Computed values

At the r2SCAN level, TiCo<sub>2</sub>Cu [Fm-3m] shows a crystallographic density D<sub>x</sub> of 7.85 g/cm3, a crystal binding energy relative to isolated atoms of 4.58 eV atom⁻¹ and a DOS at the Fermi level of 0.566 per eV per atom.
According to r2SCAN, BaNbCN [P4/nmm] has a crystallographic density D<sub>x</sub> of 6.07 g/cm3, an energy relative to competing phases of 43 meV per atom, a crystal binding energy relative to isolated atoms of 6.04 eV atom⁻¹ and a DOS at the Fermi level of 0.09 per eV per atom.
At the r2SCAN level, Mg<sub>3</sub>B<sub>4</sub> [R-3m] shows a crystallographic density D<sub>x</sub> of 2.44 g/cm3, an energy relative to competing phases of 4 meV per atom, a crystal binding energy relative to isolated atoms of 4.42 eV atom⁻¹ and a DOS at the Fermi level of 0.23 per eV per atom.
According to r²SCAN+rVV10, MgAl<sub>2</sub>Te<sub>4</sub> [I-4] has a crystallographic density D<sub>x</sub> of 4.33 g/cm3, an energy relative to competing phases of -19 meV per atom and a crystal binding energy relative to isolated atoms of 3.45 eV atom⁻¹.
According to r2SCAN, Cu<sub>3</sub>AsSeS<sub>3</sub> [Cm] has a crystallographic density D<sub>x</sub> of 4.84 g/cm3, an energy relative to competing phases of 33 meV per atom, a crystal binding energy relative to isolated atoms of 3.50 eV atom⁻¹ and a DOS at the Fermi level of 0.09 per eV per atom.
At the r2SCAN level, γ-TeO<sub>2</sub> shows a crystallographic density D<sub>x</sub> of 5.58 g/cm3, an energy relative to competing phases of -64 meV per atom and a crystal binding energy relative to isolated atoms of 3.71 eV atom⁻¹. Measurements on TeO2 (P41212) find a cohesive energy of 3.57 eV per atom (heats of formation). Measurements on TeO2 (paratellurite, P41212) find a density of 5.99 g/cm³ (298 K).
According to r2SCAN, Li<sub>2</sub>HfN<sub>2</sub> [R-3m] has a crystallographic density D<sub>x</sub> of 7.28 g/cm3 and a crystal binding energy relative to isolated atoms of 5.14 eV atom⁻¹.
At the PBEsol level, CsRaBiTeO6 [P42/mmc] shows a crystallographic density D<sub>x</sub> of 8.27 g/cm3.